DFT results

compound	case	method	remark	result
MoO2Cl2* → MoOCl2* + O* on Mo(110)	-	harmonic transition-state theory on RPBE//rev-vdW-DF2	the saddle has no imaginary mode on a rigid slab; it probably has a faster way to split; further bonds break past the saddle	log10 of the forward rate constant in s⁻¹ (200 °C) 12.0; log10 of the forward rate constant in s⁻¹ (300 °C) 12.1; log10 of the forward rate constant in s⁻¹ (400 °C) 12.2; log10 of the backward rate constant in s⁻¹ (300 °C, per site at unit coverages) 7.2; log10 of the reaction probability per collision from the gas (300 °C) 0.0
SiH2CH3* → CH3* + SiH2* on hex. MoSi2(10-11) (Si-term.)	-	harmonic transition-state theory on rev-vdW-DF2	this method missed its lab check on barriers; the barrier may be far too high, as the path may not begin at the reactant's lowest pose	log10 of the forward rate constant in s⁻¹ (200 °C) 3.7; log10 of the forward rate constant in s⁻¹ (300 °C) 5.2; log10 of the forward rate constant in s⁻¹ (400 °C) 6.2; log10 of the backward rate constant in s⁻¹ (300 °C, per site at unit coverages) 3.5
CCO* dissociation into CO* and C* on Ru(10-15)	-	harmonic transition-state theory on rev-vdW-DF2	this method missed its lab check on barriers	log10 of the forward rate constant in s⁻¹ (200 °C) 8.2; log10 of the forward rate constant in s⁻¹ (300 °C) 9.2; log10 of the forward rate constant in s⁻¹ (400 °C) 9.9; log10 of the backward rate constant in s⁻¹ (300 °C, per site at unit coverages) 4.7
dissociation of adsorbed CH3OH into adsorbed CH2OH and H on the Al/Co-terminated CoAl(110) surface	-	harmonic transition-state theory on optB88-vdW//rev-vdW-DF2	the same calculation in rev-vdW-DF2 missed its lab check on barriers	log10 of the forward rate constant in s⁻¹ (200 °C) 5.1; log10 of the forward rate constant in s⁻¹ (300 °C) 6.3; log10 of the forward rate constant in s⁻¹ (400 °C) 7.1; log10 of the backward rate constant in s⁻¹ (300 °C, per site at unit coverages) 3.7; log10 of the reaction probability per collision from the gas (300 °C) -4.2
reaction TaCp(CO)* → Ta(CO)* + (Cp)* on Si-terminated TaSi2(10-12)	-	harmonic transition-state theory on optB88-vdW//rev-vdW-DF2	the same calculation in rev-vdW-DF2 missed its lab check on barriers; the surface itself rearranges; the barrier may be too low, as DFT didn't follow the whole path; a much lower path may exist; DFT didn't follow the whole path	log10 of the forward rate constant in s⁻¹ (200 °C) -22.9; log10 of the forward rate constant in s⁻¹ (300 °C) -16.5; log10 of the forward rate constant in s⁻¹ (400 °C) -12.0; log10 of the backward rate constant in s⁻¹ (300 °C, per site at unit coverages) -3.6
surface reaction Nb(CH3)3Cl2* + Si* → Nb(CH3)3Cl* + SiCl* on the Si-terminated NbSi2(10-12) surface	-	harmonic transition-state theory on RPBE//rev-vdW-DF2	the saddle has no imaginary mode on a rigid slab	log10 of the forward rate constant in s⁻¹ (200 °C, per site at unit coverages) 6.4; log10 of the forward rate constant in s⁻¹ (300 °C, per site at unit coverages) 7.5; log10 of the forward rate constant in s⁻¹ (400 °C, per site at unit coverages) 8.2; log10 of the backward rate constant in s⁻¹ (300 °C, per site at unit coverages) -2.5
reaction SiCl2I* → SiClI* + Cl* on Ru/Si-terminated CsCl-type RuSi(110)	-	harmonic transition-state theory on RPBE//rev-vdW-DF2	the saddle has no imaginary mode on a rigid slab	log10 of the forward rate constant in s⁻¹ (200 °C) 3.2; log10 of the forward rate constant in s⁻¹ (300 °C) 4.9; log10 of the forward rate constant in s⁻¹ (400 °C) 6.2; log10 of the backward rate constant in s⁻¹ (300 °C, per site at unit coverages) 10.2
the reaction RhO(chd)* → Rh(chd)* + O* on Rh(111)	chd: 1,3-cyclohexadiene	harmonic transition-state theory on rev-vdW-DF2	this method missed its lab check on barriers	log10 of the forward rate constant in s⁻¹ (200 °C) 11.5; log10 of the forward rate constant in s⁻¹ (300 °C) 11.7; log10 of the forward rate constant in s⁻¹ (400 °C) 11.8; log10 of the backward rate constant in s⁻¹ (300 °C, per site at unit coverages) 10.1
the reaction CHCHC* → CHC* + CH* on Al-terminated γ-TiAl(110)	-	harmonic transition-state theory on r2SCAN+rVV10//rev-vdW-DF2	the same calculation in rev-vdW-DF2 missed its lab check on barriers; the slab's lower magnetic state isn't used	log10 of the forward rate constant in s⁻¹ (200 °C) 8.5; log10 of the forward rate constant in s⁻¹ (300 °C) 9.3; log10 of the forward rate constant in s⁻¹ (400 °C) 9.9; log10 of the backward rate constant in s⁻¹ (300 °C, per site at unit coverages) 3.8
the reaction Ti(CH3)2* → Ti(CH3)* + CH3* on Si-terminated C49-TiSi2(021) (axes a < c < b)	-	harmonic transition-state theory on optB88-vdW//rev-vdW-DF2	the same calculation in rev-vdW-DF2 missed its lab check on barriers; a bond is so stretched that an adsorbate may be little more than its pieces; the path may not begin at the reactant's pose; DFT didn't follow the whole path	log10 of the forward rate constant in s⁻¹ (200 °C) 11.7; log10 of the forward rate constant in s⁻¹ (300 °C) 12.0; log10 of the forward rate constant in s⁻¹ (400 °C) 12.1
reaction CO* → C* + O* on Si-terminated tetragonal WSi2(112)	-	harmonic transition-state theory on rev-vdW-DF2	this method missed its lab check on barriers; the surface itself rearranges	log10 of the forward rate constant in s⁻¹ (200 °C) 3.2; log10 of the forward rate constant in s⁻¹ (300 °C) 4.7; log10 of the forward rate constant in s⁻¹ (400 °C) 5.8; log10 of the backward rate constant in s⁻¹ (300 °C, per site at unit coverages) -0.7; log10 of the reaction probability per collision from the gas (300 °C) -4.3
the reaction N2H4* → NH2NH* + H* on N-terminated ε-TaN(10-11)	-	harmonic transition-state theory on RPBE//rev-vdW-DF2	-	log10 of the forward rate constant in s⁻¹ (200 °C) 9.6; log10 of the forward rate constant in s⁻¹ (300 °C) 10.3; log10 of the forward rate constant in s⁻¹ (400 °C) 10.7; log10 of the backward rate constant in s⁻¹ (300 °C, per site at unit coverages) -1.9; log10 of the reaction probability per collision from the gas (300 °C) 0.0
*MoO(NH2)(OH) + *H → *MoO(NH2) + *H2O over Mo/N-terminated β-phase Mo2N(001)	-	harmonic transition-state theory on optB88-vdW//rev-vdW-DF2	the same calculation in rev-vdW-DF2 missed its lab check on barriers; the saddle is only one stage's, and another may be higher; a much lower path may exist; DFT didn't follow the whole path	log10 of the forward rate constant in s⁻¹ (200 °C, per site at unit coverages) -5.4; log10 of the forward rate constant in s⁻¹ (300 °C, per site at unit coverages) -2.2; log10 of the forward rate constant in s⁻¹ (400 °C, per site at unit coverages) 0.0; log10 of the backward rate constant in s⁻¹ (300 °C, per site at unit coverages) 3.8
scission of CH3CHCH2* into CH3CHCH* and H* on Si-terminated MnP-type RhSi(011) (cell axes ordered b < a < c)	-	harmonic transition-state theory on RPBE//rev-vdW-DF2	-	log10 of the forward rate constant in s⁻¹ (200 °C) 3.0; log10 of the forward rate constant in s⁻¹ (300 °C) 4.8; log10 of the forward rate constant in s⁻¹ (400 °C) 6.0; log10 of the backward rate constant in s⁻¹ (300 °C, per site at unit coverages) 2.7; log10 of the reaction probability per collision from the gas (300 °C) -11.3
reaction H2* + Cl* → HCl* + H* on Ir(111) precovered with 5.8 I per nm²	in-plane cell area 1.03 nm²	harmonic transition-state theory on RPBE//rev-vdW-DF2	an adsorbed state may be short-lived; only a state on top of the layer, and a chemisorbed one may have been missed	log10 of the forward rate constant in s⁻¹ (200 °C, per site at unit coverages) 3.4; log10 of the forward rate constant in s⁻¹ (300 °C, per site at unit coverages) 4.6; log10 of the forward rate constant in s⁻¹ (400 °C, per site at unit coverages) 5.4
reaction CH3CH2C* → CH3CHC* + H* on Si-terminated ZrSi2(021) (axes c < a < b)	-	harmonic transition-state theory on r2SCAN+rVV10//rev-vdW-DF2	the same calculation in rev-vdW-DF2 missed its lab check on barriers	log10 of the forward rate constant in s⁻¹ (200 °C) 4.2; log10 of the forward rate constant in s⁻¹ (300 °C) 5.6; log10 of the forward rate constant in s⁻¹ (400 °C) 6.7; log10 of the backward rate constant in s⁻¹ (300 °C, per site at unit coverages) 6.3
dissociation of adsorbed HCHO into adsorbed HCO and H on the Al/Ni-terminated NiAl(110) surface	-	harmonic transition-state theory on rev-vdW-DF2	this method missed its lab check on barriers	log10 of the forward rate constant in s⁻¹ (200 °C) 7.0; log10 of the forward rate constant in s⁻¹ (300 °C) 8.2; log10 of the forward rate constant in s⁻¹ (400 °C) 9.0; log10 of the backward rate constant in s⁻¹ (300 °C, per site at unit coverages) 8.6; log10 of the reaction probability per collision from the gas (300 °C) -0.1
the reaction CH3N(CH3)CH2C(CH3)O* → CH3N(CH3)CHC(CH3)O* + H* on Ni-terminated δ-Ni2Si(100) (axes b < a < c)	-	harmonic transition-state theory on r2SCAN+rVV10//rev-vdW-DF2	the same calculation in rev-vdW-DF2 missed its lab check on barriers	log10 of the forward rate constant in s⁻¹ (200 °C) 6.2; log10 of the forward rate constant in s⁻¹ (300 °C) 7.6; log10 of the forward rate constant in s⁻¹ (400 °C) 8.6; log10 of the backward rate constant in s⁻¹ (300 °C, per site at unit coverages) 6.3; log10 of the reaction probability per collision from the gas (300 °C) 0.0
Al(CH3)3Cl* → Al(CH3)3* + Cl* on Cu(111)	-	harmonic transition-state theory on r2SCAN+rVV10//rev-vdW-DF2	the same calculation in rev-vdW-DF2 missed its lab check on barriers; only an estimate, as no saddle converged	log10 of the forward rate constant in s⁻¹ (200 °C) 10.3; log10 of the forward rate constant in s⁻¹ (300 °C) 10.7; log10 of the forward rate constant in s⁻¹ (400 °C) 11.0; log10 of the backward rate constant in s⁻¹ (300 °C, per site at unit coverages) 8.0
Ti(NH)F2* + H* → Ti(NH)F* + HF* step on the (100) surface of TiN with mixed N/Ti termination	-	harmonic transition-state theory on RPBE//rev-vdW-DF2	freeing the products takes more than this barrier; a reactant or product has no intact minimum	log10 of the forward rate constant in s⁻¹ (200 °C, per site at unit coverages) -8.8; log10 of the forward rate constant in s⁻¹ (300 °C, per site at unit coverages) -5.0; log10 of the forward rate constant in s⁻¹ (400 °C, per site at unit coverages) -2.4
dissociation step *CH3N(C)CH2CCH → *CH3N(C)CH2C + *CH on the (111) facet of Ni	-	harmonic transition-state theory on rev-vdW-DF2	this method missed its lab check on barriers	log10 of the forward rate constant in s⁻¹ (200 °C) 0.9; log10 of the forward rate constant in s⁻¹ (300 °C) 3.0; log10 of the forward rate constant in s⁻¹ (400 °C) 4.5; log10 of the backward rate constant in s⁻¹ (300 °C, per site at unit coverages) 6.4
elementary step *Hf(NH2)I2 → *Hf(HI)(NH)I on the Hf/N-terminated (100) surface of HfN	-	harmonic transition-state theory on rev-vdW-DF2	this method missed its lab check on barriers; the program warned about an electronic state	log10 of the forward rate constant in s⁻¹ (200 °C) -9.1; log10 of the forward rate constant in s⁻¹ (300 °C) -5.1; log10 of the forward rate constant in s⁻¹ (400 °C) -2.2; log10 of the backward rate constant in s⁻¹ (300 °C) 11.3
dissociation of adsorbed cyclo[C(CH2CH3)(SiH3)CHCHCHCH] into adsorbed EtCp and SiH3 on the Si-terminated (111) surface of CoSi2	-	harmonic transition-state theory on r2SCAN+rVV10//rev-vdW-DF2	the same calculation in rev-vdW-DF2 missed its lab check on barriers	log10 of the forward rate constant in s⁻¹ (200 °C) 5.3; log10 of the forward rate constant in s⁻¹ (300 °C) 6.5; log10 of the forward rate constant in s⁻¹ (400 °C) 7.4; log10 of the backward rate constant in s⁻¹ (300 °C, per site at unit coverages) -7.0; log10 of the reaction probability per collision from the gas (300 °C) -5.6
SiH3CH2CHCH2(ads) → CH2CHCH2(ads) + SiH3(ads) on mixed-terminated (Co/Si) CoSi(100)	-	harmonic transition-state theory on optB88-vdW//rev-vdW-DF2	the same calculation in rev-vdW-DF2 missed its lab check on barriers; it probably has a faster way to split	log10 of the forward rate constant in s⁻¹ (200 °C) 2.1; log10 of the forward rate constant in s⁻¹ (300 °C) 4.1; log10 of the forward rate constant in s⁻¹ (400 °C) 5.5; log10 of the backward rate constant in s⁻¹ (300 °C, per site at unit coverages) 3.3; log10 of the reaction probability per collision from the gas (300 °C) 0.0